[r2SCAN] Mg2ZrPt9 in P4/mmm: quadrupole coupling size (Zr) = 2.13 MHz, highest NQR line (Zr) = 0.639 MHz
[r2SCAN] CoGaSn in I4/mmm, #139: quadrupole coupling size (Ga) = 45.8 MHz, highest NQR line (Ga) = 25.8 MHz, field gradient Vzz (Sn) = -10.9 ×10²¹ V/m², field gradient's asymmetry (Sn) = 0.00
[r2SCAN+rVV10] RbLiLa2S4 in Cmcm: quadrupole coupling size (Li) = 0.056 MHz, highest NQR line (Li) = 0.028 MHz, field gradient Vzz (La) = 3.31 ×10²¹ V/m², field gradient's asymmetry (La) = 0.43, quadrupole coupling size (La) = 16.5 MHz, highest NQR line (La) = 3.46 MHz
[r2SCAN] Ta2RuPd in P4/mmm, #123: quadrupole coupling size (Ru) = 57.1 MHz, highest NQR line (Ru) = 17.1 MHz, field gradient Vzz (Pd) = -2.20 ×10²¹ V/m², field gradient's asymmetry (Pd) = 0.00, quadrupole coupling size (Pd) = 35.1 MHz, highest NQR line (Pd) = 10.5 MHz
[r2SCAN] Ca2NiPt4Ge3 in P-4m2, #115: quadrupole coupling size (Ni) = 14.1 MHz, highest NQR line (Ni) = 7.07 MHz
[r2SCAN+U] CaCu3V4O12 in R-3, #148: quadrupole coupling size (Cu) = 39.3 MHz, highest NQR line (Cu) = 19.7 MHz
[r2SCAN] LaAu2AlSn in P4/nmm, #129: quadrupole coupling size (Al) = 2.79 MHz, highest NQR line (Al) = 0.836 MHz, field gradient Vzz (Sn) = 5.07 ×10²¹ V/m², field gradient's asymmetry (Sn) = 0.00
[r2SCAN+rVV10] Cs2MgTiS4 in Fddd, #70: quadrupole coupling size (Mg) = 6.57 MHz, highest NQR line (Mg) = 1.95 MHz, field gradient Vzz (Ti) = -1.28 ×10²¹ V/m², field gradient's asymmetry (Ti) = 0.72, quadrupole coupling size (Ti) = 7.66 MHz, highest NQR line (Ti) = 1.55 MHz
[r2SCAN] YFe3Ga2 in P6/mmm, #191: quadrupole coupling size (Ga) = 42.9 MHz, highest NQR line (Ga) = 21.4 MHz
[r2SCAN] AlTiTaO6 in P42nm: quadrupole coupling size (Ti) = 11.0 MHz, highest NQR line (Ti) = 2.13 MHz, field gradient Vzz (Ta) = -16.4 ×10²¹ V/m², field gradient's asymmetry (Ta) = 0.66, quadrupole coupling size (Ta) = 1255 MHz, highest NQR line (Ta) = 256 MHz
[r2SCAN] La2CuAgAs2O2 in P-4m2, #115: quadrupole coupling size (Cu) = 5.07 MHz, highest NQR line (Cu) = 2.54 MHz, field gradient Vzz (Ag) = 2.23 ×10²¹ V/m², field gradient's asymmetry (Ag) = 0.00, field gradient Vzz (As) = 2.17 ×10²¹ V/m², field gradient's asymmetry (As) = 0.03
[r2SCAN+U+rVV10] LiMnI3 in C2/m, #12: quadrupole coupling size (Mn) = 8.44 MHz, highest NQR line (Mn) = 2.52 MHz
[r2SCAN] Sc2VRu5Si2 in P4/mbm, #127: quadrupole coupling size (V) = 0.365 MHz, highest NQR line (V) = 0.078 MHz, field gradient Vzz (Si) = -0.21 ×10²¹ V/m², field gradient's asymmetry (Si) = 0.80
[r2SCAN] LaNiRhIn in Pmma, #51: quadrupole coupling size (In) = 183 MHz, highest NQR line (In) = 30.1 MHz
[r2SCAN+U] HfGeVO6 in P4_2nm, #102: quadrupole coupling size (Ge) = 10.5 MHz, highest NQR line (Ge) = 1.70 MHz, field gradient Vzz (V) = 8.30 ×10²¹ V/m², field gradient's asymmetry (V) = 0.15, quadrupole coupling size (V) = 10.4 MHz, highest NQR line (V) = 2.23 MHz
[r2SCAN+U+rVV10] Cs4Mn3SnBr12 in Im-3m, #229: quadrupole coupling size (Mn) = 17.7 MHz, highest NQR line (Mn) = 5.31 MHz, field gradient Vzz (Sn) = 0.00 ×10²¹ V/m²